Simulation summary

Compound & Case & Functional & Remark & Domain wall (DW) width (shear type, Frenkel-Kontorova estimate) [nm] \\
\hline
WSSe/WSSe bilayer whose lower layer has its S side up and upper layer its S side down (Se-W-S then S-W-Se from the bottom), sliding from AbA BcB to AbA CaC & under 2 GPa of vertical compressive stress, atomic planes lettered upward, capitals mark anions & DFT (LDA) & the same calculation in r2SCAN+rVV10 missed its lab check & 2.88 \\